DFT results

According to r²SCAN+U+rVV10, triclinic Cl6CrPbTl2 in P-1, No. 2 has a main component V_zz of the EFG tensor at Tl of 2.73 ×10²¹ V/m², a η_Q(Tl) of 0.95, a main component V_zz of the EFG tensor at Pb of -11.3 ×10²¹ V/m², a η_Q(Pb) of 0.17, a main component V_zz of the EFG tensor at Cr of -6.92 ×10²¹ V/m² and a η_Q(Cr) of 0.04. According to r²SCAN, hexagonal Cu6MgZr2 in P6/mmm, No. 191 has a L* value of 80, a CIE a* of 7, a colour coordinate b* of 4 and a chroma (C*_ab) of 8. At the r²SCAN level, monoclinic Ir2Zn in Cm, No. 8 shows an E_form of -0.12 eV per atom. At the r²SCAN level, Fe2Ir3Zn in P4/mmm shows a magnetic moment per atom of 1.52 μB/atom. According to r²SCAN, monoclinic F5LiNaSc in C2/c, No. 15 has a NN Li–F separation of 1.84 Å, a NN Sc–F separation of 2.00 Å and a NN Na–F separation of 2.32 Å. At the r²SCAN+rVV10 shifted to the HSE06 gap level, triclinic C10H13ClN6O3 in P-1, No. 2 shows a direct absorption onset at α = 1 μm⁻¹ of 4.24 eV, a computed E_onset − E_g of 0.06 eV, a direct absorption onset at α = 10 μm⁻¹ of 4.24 eV, a linear absorption coefficient (direct transitions, 589 nm) of 0.00 per μm and an ideal solar cell efficiency for a 0.5 μm thick absorber with direct absorption only of 0.0 %. According to r²SCAN+rVV10, triclinic C9H5N in P-1, No. 2 has a m* of holes at 13° from the c-axis of 2.4 m_0, a m_h* at 37° from [111] of 8.1 m_0 and a m_h* at 17° from [1−10] of 14 m_0. According to r²SCAN+U, CaInPuCl6 in P-31c has a mean Bader charge on calcium atoms of 1.60 e, a mean Bader charge on indium atoms of 0.85 e, a mean Bader charge on plutonium atoms of 2.07 e and a mean Bader charge on chlorine atoms of -0.75 e. At the r²SCAN shifted to the HSE06 gap level, rhombohedral Ac3O8Rb4Y in R-3m, No. 166 shows an ordinary refractive index at 589 nm of 1.90 and a refractive index along the c axis at 589 nm of 1.83. According to r²SCAN, Li2TlGaO4 in I-42m has a mean Bader charge on lithium atoms of 0.89 e, a mean Bader charge on thallium atoms of 1.47 e, a mean Bader charge on gallium atoms of 1.88 e and a mean Bader charge on oxygen atoms of -1.28 e. At the r²SCAN level, orthorhombic AlB4CrFe2 in Pmmm, No. 47 shows an intraband plasma frequency of 2.31 eV, a root-mean-square Fermi velocity of 2.40 ×10⁵ m/s, a ρ_0 × λ of 23.9 ×10⁻¹⁶ Ω m², a smallest principal plasma frequency of 1.84 eV, a plasma frequency along the direction where it is highest of 2.58 eV and a resistivity × MFP along the best axis of 18.8 ×10⁻¹⁶ Ω m². At the r²SCAN+U level, rhombohedral BiMn2O6Tl in R3, No. 146 shows a main component V_zz of the EFG tensor at Tl of 26.5 ×10²¹ V/m², a η_Q(Tl) of 0.00, a main component V_zz of the EFG tensor at Bi of 2.82 ×10²¹ V/m², a η_Q(Bi) of 0.00, an absolute value of the nuclear quadrupole coupling constant of bismuth of 28.8 MHz and a highest-frequency Bi NQR line of 4.80 MHz. According to r²SCAN, orthorhombic BGaRu2 in Cmcm, No. 63 has a Ru 4d electron count per atom (filled states) of 7.3, a centre of gravity of the occupied Ru 4d states with respect to the Fermi energy of -3.08 eV, a Ga 4s electron count per atom (filled states) of 0.9, a centre of gravity of the occupied Ga 4s states with respect to the Fermi energy of -7.98 eV, a Ga 4p electron count per atom (filled states) of 2.0 and a centre of gravity of the occupied Ga 4p states with respect to the Fermi energy of -4.67 eV. At the r²SCAN level, CaIrAsO6 in P-31c shows a magnitude of m_s(Ir) with SOC of 0.76 μB. According to r²SCAN, tetragonal FeMoTa6 in I4/mmm, No. 139 has a magnetic moment per atom of 0.00 μB/atom. According to r²SCAN+rVV10, hexagonal Br8Ca3Pb in P63mc, No. 186 has a Pb 6s electron count per atom (filled states) of 2.0, an occupied Pb 6s band center relative to the valence band maximum of -6.16 eV, a Pb 6p electron count per atom (filled states) of 1.4, a Br 4p electron count per atom (filled states) of 5.6 and an occupied Br 4p band center relative to the valence band maximum of -1.51 eV. At the r²SCAN+rVV10 level, the 151Eu Mössbauer spectrum of orthorhombic BaEuMgSb2 in Cmc21, No. 36 shows a δ(Eu) relative to EuF3 of -10.1 mm/s, a nuclear quadrupole coupling constant of europium of 8.32 mm/s, a main component V_zz of the EFG tensor at Eu of 6.62 ×10²¹ V/m² and a η_Q(Eu) of 0.13. According to r²SCAN, tetragonal As2LaRu2 in I4/mmm, No. 139 has an absorptive part of the interband relative permittivity at 3 eV of 9.2 and an absorptive part of the interband relative permittivity at 5 eV of 9.8. According to r²SCAN, monoclinic B2MoO6 in C2, No. 5 has a mean Bader charge on molybdenum atoms of 2.82 e, a mean Bader charge on boron atoms of 2.45 e and a mean Bader charge on oxygen atoms of -1.29 e. According to r²SCAN, cubic Pt2ZnZr in Fm-3m, No. 225 has a mean Zr Bader volume of 12.0 Å^3, a mean Pt Bader volume of 21.2 Å^3 and a mean Zn Bader volume of 11.8 Å^3. According to r²SCAN, tetragonal LaMnRuSi2 in I-4m2, No. 119 has a Fermi-level DOS projected onto La 5d orbitals (per eV per La atom) of 0.37, a Fermi-level DOS projected onto La 4f orbitals (per eV per La atom) of 0.047, a Fermi-level DOS projected onto Mn 3d orbitals (per eV per Mn atom) of 0.23, a Fermi-level DOS projected onto Ru 4d orbitals (per eV per Ru atom) of 0.38 and a Fermi-level DOS projected onto Si 3p orbitals (per eV per Si atom) of 0.13. According to r²SCAN, orthorhombic Ca4GeInN2 in Amm2, No. 38 has an elastic constant C11 of 128 GPa, an elastic constant C12 of 27.4 GPa, an elastic constant C13 of 36.3 GPa, an elastic constant C22 of 115 GPa, an elastic constant C23 of 24.8 GPa and an elastic constant C33 of 81.5 GPa. At the r²SCAN level, orthorhombic Au4La2Zn5 in Fmmm, No. 69 shows a bulk elastic modulus of 97 GPa. At the r²SCAN level, Sc2Cr2C3 in C2/m shows an E_form of -0.41 eV per atom.